crystal & space group & case & theory & remark & result \\
\hline
AuCo$_{4}$Ta & F$\bar{4}$3m & spins alternating (001) planes & r²SCAN & - & near-Fermi-level density of states (DOS, window half-width ≈ 0.2 eV) 0.665 states/eV per atom; largest atomic spin magnetic moment 1.154 Bohr magnetons; energy difference ΔE relative to the calculation started from ferromagnetic (FM) order 162.5 meV per Co atom \\
Pt$_{3}$CoCa$_{2}$ & R$\bar{3}$m & - & PBEsol & not the ground state & near-Fermi-level density of states (DOS, window half-width ≈ 0.2 eV) 0.907 states/eV per atom; spin polarisation near the Fermi level -22.86 %; G$_{VRH}$ 61.65 GPa; Hill-averaged Young's modulus 159.3 GPa; single-crystal elastic constant C11 229.2 GPa; single-crystal elastic constant C12 79.16 GPa \\
Al$_{5}$NiPt$_{2}$Co$_{2}$ & Amm2 & +2.4% uniaxial strain along [010] & r²SCAN & - & near-Fermi-level density of states (DOS, window half-width ≈ 0.2 eV) 0.398 states/eV per atom; spin polarisation near the Fermi level -8.94 % \\
WTiN$_{2}$ & P3m1 & +1.6% uniaxial strain along [1-100], other dimensions held & PBEsol & - & near-Fermi-level density of states (DOS, window half-width ≈ 0.2 eV) 0.620 states/eV per atom; energy difference ΔE with respect to the unstrained lattice 2.588 meV/atom; applied uniaxial stress (σ > 0 for tension) 4.609 GPa \\
InCoMn$_{2}$N & P4/mmm & -2% biaxial strain in the (001) plane & LDA+SOC & - & near-Fermi-level density of states (DOS, window half-width ≈ 0.2 eV) 0.941 states/eV per atom; largest atomic spin magnetic moment 1.318 Bohr magnetons; max. abs. orbital moment on a single atom 0.009 Bohr magnetons \\
TaMoTiC$_{3}$ & P3m1 & at 4 GPa & MS2 & - & near-Fermi-level density of states (DOS, window half-width ≈ 0.2 eV) 0.390 states/eV per atom \\
Fe4NiGa2 & R-3m & - & optB88-vdW & - & near-Fermi-level density of states (DOS, window half-width ≈ 0.2 eV) 0.455 states/eV per atom; spin polarisation near the Fermi level 10.68 %; largest atomic spin magnetic moment 2.165 Bohr magnetons \\
AlB2-type WB2 & P6/mmm & - & optB88-vdW & - & near-Fermi-level density of states (DOS, window half-width ≈ 0.2 eV) 0.499 states/eV per atom; ⟨v$_{F}$⟩ 6.883 10⁵ m/s; G$_{VRH}$ 148.2 GPa; Hill-averaged Young's modulus 384.3 GPa; single-crystal elastic constant C11 609.7 GPa; single-crystal elastic constant C12 150.7 GPa \\
Cd$_{6}$ZnBa & P4/mmm & - & HISS+SOC & - & near-Fermi-level density of states (DOS, window half-width ≈ 0.2 eV) 0.418 states/eV per atom \\
Al$_{2}$Ti$_{6}$C & Fm$\bar{3}$m & - & PBEsol & - & near-Fermi-level density of states (DOS, window half-width ≈ 0.2 eV) 1.258 states/eV per atom; spin polarisation near the Fermi level -29.43 %; largest atomic spin magnetic moment 0.211 Bohr magnetons \\
AuAg$_2$Te$_2$ & C2/m & (010)-plane biaxial strain: -2.4% & mBEEF & - & near-Fermi-level density of states (DOS, window half-width ≈ 0.2 eV) 0.265 states/eV per atom \\
Nb3V & Cmcm & -3% uniaxial strain along [001] & PBEsol & - & near-Fermi-level density of states (DOS, window half-width ≈ 0.2 eV) 1.491 states/eV per atom; energy difference ΔE with respect to the unstrained lattice 8.350 meV/atom; applied uniaxial stress (σ > 0 for tension) -4.738 GPa \\
Eu$_{2}$PBr & R$\bar{3}$m & +2% uniaxial strain along [11-20] & BEEF-vdW & doubtful: the average over energy may be far from the value at the Fermi level itself, and can even change the other way & near-Fermi-level density of states (DOS, window half-width ≈ 0.2 eV) 1.808 states/eV per atom \\
A15 PtCr$_{3}$ & - & +2.25% biaxial strain in the (111) plane & r²SCAN & - & near-Fermi-level density of states (DOS, window half-width ≈ 0.2 eV) 1.456 states/eV per atom; average of the two in-plane principal stresses (tension taken as positive) 5.631 GPa \\
Ti2MoGe2Si4 & C222 & - & LDA & - & near-Fermi-level density of states (DOS, window half-width ≈ 0.2 eV) 0.308 states/eV per atom \\
Sr2Pd2Ag & C2/c & - & rVV10 & - & near-Fermi-level density of states (DOS, window half-width ≈ 0.2 eV) 0.325 states/eV per atom \\